{"formula": "hexagonal lanthanum oxide", "sg": "P-3m1", "case": "tungsten at the lanthanum position", "xc": "r2SCAN with HSE06 band edges", "remark": "further charges may be stable", "unpaired electrons (charge +3)": 0.00, "unpaired electrons (charge +2)": 1, "unpaired electrons (charge 0)": 1, "unpaired electrons (charge -1)": 2, "unpaired electrons (charge -3)": 0.00}
{"formula": "K4Er3ScO8", "sg": "R-3m", "case": "N on O's site, site 18h at 0.16 0.84 0.56", "xc": "DD-RSH-CAM", "remark": "further charges may be stable; 4f levels left out", "transition level above valence band (+3/+1) [eV]": 2.29, "transition level below conduction band (+3/+1) [eV]": 5.02, "transition level above valence band (+1/0) [eV]": 2.77, "transition level below conduction band (+1/0) [eV]": 4.53, "transition level above valence band (0/-1) [eV]": 3.84, "transition level below conduction band (0/-1) [eV]": 3.47}